When gaseous SbFCl2 (name: dichlorofluoroantimony) is calculated with PBE0-D3(BJ)//ωB97X-D3(BJ) (remark: not checked against measurements), the vertical IP is 10.88 eV, the AIE is 10.63 eV, the EA (vertical) is 0.42 eV, the EA (adiabatic) is 1.75 eV and the vertical photodetachment energy of the anion is 3.49 eV.